We ran B3LYP-D4/C-PCM on the transition state in the aqueous cleavage of the In-P bond of In(OH)2(H2O)-PH2 (a cluster model of InP) by water (no further explicit waters, etchant at 1 mol/L, hydrolysis; at this point: In-O forms, In-P breaks and H transfer) and found that its distance between the central In and the leaving P is 3.155 Å, its unsigned wavenumber of the imaginary mode is 1418 cm^-1, its indium–oxygen separation along the forming bond is 2.265 Å and its ∠(incoming group···central atom–leaving group) is 157 degrees.

When V_Ti-mediated Zr_Ti diffusion in α-titanium (path: the lowest for long-range travel) is calculated with r2SCAN (remark: a rival form or path lies close; the same calculation in PBEsol missed its lab check), the lowest eigenvalue of the saddle-point elastic dipole tensor relative to the orientation-averaged ground state (positive for lattice expansion) is -3.5 eV, the intermediate principal component of the activation elastic dipole, saddle point minus orientation-averaged ground state (positive if it expands the crystal) is -2.1 eV and the max. principal value of the migration dipole tensor, transition state minus orientational average of the ground state (> 0 for expansion) is 6.1 eV.